Computed values

one chlorine atom introduced into the amorphous Ta36Si14N50 structure, ensemble average over cells by r2SCAN on a learned potential's geometries (remark: a learned potential made the glass; too high, as those sites weren't relaxed in DFT) => median energy of its other sites above the most stable 3.93 eV
one carbon atom introduced into the amorphous Ta36Si14N50 structure, ensemble average over cells by r2SCAN on a learned potential's geometries (remark: a learned potential made the glass; too high, as those sites weren't relaxed in DFT) => median energy of its other sites above the most stable 3.04 eV
one oxygen atom introduced into the amorphous Ta50C25N25 structure, ensemble average over cells by r2SCAN on a learned potential's geometries (remark: a learned potential made the glass; too high, as those sites weren't relaxed in DFT) => median energy of its other sites above the most stable 2.93 eV